Calculated properties

| compound | space group | theory | remark | mass density [g/cm^3] | experiment |
|---|---|---|---|---|---|
| SnSbO<sub>4</sub> | I4<sub>1</sub>md | r²SCAN | - | 6.56 | - |
| NH<sub>4</sub>MnPO<sub>4</sub>·H<sub>2</sub>O | Pnma | r2SCAN+U+rVV10 | - | 2.55 | NH4MnPO4(H2O) (orthorhombic, Pmn21): density 2.49 g/cm³ |
| AuPdAgF<sub>6</sub> | P4<sub>2</sub>nm | r²SCAN | - | 6.44 | - |
| Ag<sub>5</sub>Se<sub>2</sub>F | Cm | r²SCAN | elastically unstable | 7.89 | - |
| Fe2NiGe2 | Pmma | r²SCAN | - | 7.96 | - |
| Sr2IrPd3As4 | P-4m2 | r²SCAN | - | 8.31 | - |
| MoCu<sub>3</sub>O<sub>3</sub>F<sub>3</sub> | R3 | r²SCAN | elastically unstable | 5.44 | - |
| BaCuTaS4 | No. 11 | r2SCAN+rVV10 | - | 4.95 | - |
| B2 yttrium antimonide | - | r2SCAN+rVV10 | elastically unstable | 6.45 | YSb (cubic, Fm-3m): density 5.97 g/cm³ |
| AgBi2F8 | C2/m | r²SCAN | - | 7.62 | - |
| MnKP<sub>4</sub>O<sub>12</sub> | C2/m | r2SCAN+U | elastically unstable | 2.59 | - |
| LaPTe | Pnma | r2SCAN+rVV10 | - | 6.03 | - |
| C<sub>8</sub>H<sub>24</sub>Cl<sub>4</sub>N<sub>2</sub>Pb | Cmc2<sub>1</sub> | r2SCAN+rVV10 | - | 1.98 | - |
| Ni<sub>6</sub>La<sub>12</sub>Ca | Im-3 | r²SCAN | - | 6.07 | - |
| WSi<sub>2</sub>O<sub>6</sub> | C2/c | r2SCAN+U | - | 5.02 | - |
| IrLaO<sub>4</sub> | P2<sub>1</sub>/c | r²SCAN | - | 8.24 | - |
| Ta<sub>2</sub>Zn<sub>2</sub>CuO<sub>8</sub> | C2/c | r²SCAN | - | 7.82 | - |
| MnBaF<sub>6</sub> | Fm-3m | r2SCAN+U | - | 3.01 | MnBaF6 (BaGeF6 type, R-3m): density 4.58 g/cm³ (X-ray density) |
| Nb<sub>3</sub>Bi<sub>5</sub>O<sub>15</sub> | Pnc2 | r2SCAN+rVV10 | - | 8.03 | - |
| CuLuPbSe<sub>3</sub> | Cmcm | r²SCAN | elastically unstable | 8.02 | CuLuPbSe3 (orthorhombic): density 8.09 g/cm³ (calculated from X-ray cell) |
| Ba3Bi2TeO9 | P-3c1 | r²SCAN | - | 7.39 | - |
| Ba4Sb2SiS11 | Cmc21 | r2SCAN+rVV10 | - | 4.15 | - |
| CaBa<sub>7</sub> | Fm-3m | r²SCAN | - | 3.26 | - |
| Ga<sub>5</sub>In<sub>2</sub> | C2/m | r²SCAN | - | 6.51 | - |
| CeRb<sub>2</sub>P<sub>2</sub>S<sub>7</sub> | C2 | r2SCAN+rVV10 | - | 2.97 | - |
| rhombohedral lanthanum ferrite | - | r2SCAN+U | - | 6.63 | LaFeO3 (perovskite, Pnma): density 6.631 g/cm³ (from unit-cell volume) |
| SrPdO<sub>5</sub>P | C2/c | r²SCAN | - | 4.87 | - |
| BaLaSn3 | Cmcm | r²SCAN | - | 6.04 | - |
| CuNi<sub>8</sub>La<sub>3</sub> | R3m | r²SCAN | - | 8.71 | - |
| Ag4Ni2F9 | C2/c | r2SCAN+U | elastically unstable | 5.68 | - |
| bismuth vanadate | C2/c | r²SCAN | elastically unstable | 5.91 | density 6.95 g/cm³ (clinobisvanite) |
| IrFeSrP<sub>2</sub> | I-4m2 | r²SCAN | - | 7.27 | - |